Calculations on ZrGeAs (P4/nmm) with r²SCAN yield a L* (CIELAB colour) of 75, an a* coordinate in CIELAB color space of -4, a CIE 1976 b* coordinate of 1 and a CIELAB chroma of 4.

Calculations on GaZnCa (C2/m) with r²SCAN yield a L* (CIELAB colour) of 82, an a* coordinate in CIELAB color space of -3, a CIE 1976 b* coordinate of 3 and a CIELAB chroma of 4.

With r²SCAN, we obtain for Rh2Mg2B (Cmmm) a L* (CIELAB colour) of 73, an a* coordinate in CIELAB color space of 0.00, a CIE 1976 b* coordinate of 4 and a CIELAB chroma of 4.

With r²SCAN, we obtain for CuIrY (Imma) a L* (CIELAB colour) of 81, an a* coordinate in CIELAB color space of -1, a CIE 1976 b* coordinate of 2 and a CIELAB chroma of 3.

Calculations on GaPdSb (P4_2/mmc) with r²SCAN yield a L* (CIELAB colour) of 82, an a* coordinate in CIELAB color space of 5, a CIE 1976 b* coordinate of -2 and a CIELAB chroma of 5.

With r²SCAN, we obtain for In2Zn9Ca3 (Immm) a L* (CIELAB colour) of 86, an a* coordinate in CIELAB color space of 0.00, a CIE 1976 b* coordinate of 2 and a CIELAB chroma of 2.

With r²SCAN, we obtain for LuCu4Al (Cmmm) a L* (CIELAB colour) of 84, an a* coordinate in CIELAB color space of 3, a CIE 1976 b* coordinate of 21 and a CIELAB chroma of 21.

With r²SCAN, we obtain for Mg4AuGa (P4/mmm) a L* (CIELAB colour) of 81, an a* coordinate in CIELAB color space of 14, a CIE 1976 b* coordinate of 1 and a CIELAB chroma of 14.

With r²SCAN, we obtain for Ni4TmB (P6/mmm) a L* (CIELAB colour) of 83, an a* coordinate in CIELAB color space of 0.00, a CIE 1976 b* coordinate of 2 and a CIELAB chroma of 2.

Calculations on PdAu2Ga6 (Immm) with r²SCAN yield a L* (CIELAB colour) of 80, an a* coordinate in CIELAB color space of 7, a CIE 1976 b* coordinate of -9 and a CIELAB chroma of 11.

With r²SCAN, we obtain for GaPtRhHf (I-4m2) a L* (CIELAB colour) of 79, an a* coordinate in CIELAB color space of -3, a CIE 1976 b* coordinate of 2 and a CIELAB chroma of 3.

Calculations on Ag2CuMg8 (C2/m) with r²SCAN yield a L* (CIELAB colour) of 92, an a* coordinate in CIELAB color space of 1, a CIE 1976 b* coordinate of 0.00 and a CIELAB chroma of 1.